{"compound": "tetragonal CuPtCo", "space_group": "I4mm", "system": "(110) slab, 11.3 Å film", "method": "GGA-PBEsol", "surface energy [J/m^2]": 2.33}
{"compound": "Hf3AuCu2Zn3", "space_group": "P-62m", "system": "(10-10) surface, 6.0 Å film", "method": "BEEF-vdW", "electronic DOS in a window of about ±0.2 eV centered on the Fermi energy [states/eV per atom]": 1.213}
{"compound": "stannite-type ZnCu2SiTe4", "method": "HSE", "computed largest spacing between adjacent energy levels near the Fermi level [eV]": 1.089, "computed ε(lowest unoccupied) − ε(highest occupied) [eV]": 1.089, "observed": "band gap 1.47 eV (stannite, 300 K, direct)"}
{"compound": "monoclinic HgCd2Se2Te", "space_group": "Cm", "system": "neutral tellurium-on-selenium antisite defect (Te_{Se}) (next to 3 Cd and 1 Hg), 36-atom cell", "method": "HSE", "computed largest spacing between adjacent energy levels near the Fermi level [eV]": 0.799, "computed ε(lowest unoccupied) − ε(highest occupied) [eV]": 0.799}